formula & symmetry & system & method & theoretical band gap [eV] \\
\hline
Mg$_{2}$ZnO$_{3}$ & P$\bar{6}$m2, #187 & +2% (0001) biaxial strain, out-of-plane dimension fixed & evGW@r²SCAN & 4.69 \\